Simulation summary

compound	space group	case	theory	remark	bulk modulus [GPa]
cubic WMg₆	Fm-3m, No. 225	-	optB88-vdW	-	56
Pt7Ni4	P-1	-	PET-OMat-S (machine-learned potential)	-	219
V3Ag	Pm-3m	-	PET-OMAD-S (machine-learned potential)	-	164
cubic Ba₄Pd	Pm-3m, No. 221	using the Ba₄Ni cell parameters	HSE06	-	16
Cs2AgSnBr5Cl	I4mm	-	HSE06	-	23
cubic BaB₆	Pm-3m, No. 221	-	PET-MAD-S 1.6 (machine-learned potential)	-	145
monoclinic CdHfNbC	P2/m, No. 10	-	MACE-MPA-0 (machine-learned potential)	-	120
orthorhombic Fe₄CoNi₃	Fmm2, No. 42	-	SevenNet-l3i5 (machine-learned potential)	not the ground state	82